DFT results

formula, symmetry, case, method, ²⁷Al quadrupolar coupling constant [MHz], site spin magnetisation (Voronoi-cell integration) [electrons]
α-Al₂O₃, R-3c, "Mg_{Al}-Zr_{Al} pair, charge +1, spin 1/2, about C1 symmetry, nucleus: Al with 6 O at 1.81 to 2.01 Å, 1.84 Å from the atom with the most spin", DD-PBE0 on HSE06 geometries, -3.41, -0.010